First-principles data

CaPdO3 in Cmcm, No. 63; DFT (r2SCAN); crystallographic density Dx: 5.729 g/cm3; mean nearest-neighbor separation: 2.072 angstrom; lattice parameter a: 3.102 angstrom; lattice parameter b: 9.845 angstrom; lattice constant c: 7.383 angstrom; average of the 6 shortest interatomic distances from the Pd site: 2.025 angstrom